DFT results

Q: What does r2SCAN meta-GGA give for VMoGe4 in C2/m?
A: The average distance from Ge to its 10 nearest neighbors is 2.709 Å.